First-principles data

Task: estimate the r2SCAN with HSE06 band edges result for an Al dopant on a Ge site in γ-germanium nitride (site 16d at 0.5 0.5 0.5, in equilibrium with the phases into which the crystal would decompose) (remark: further charges may be stable).
Answer: formation energy at the VBM for charge state 0 1.96 eV and formation energy at the VBM for charge state -1 2.35 eV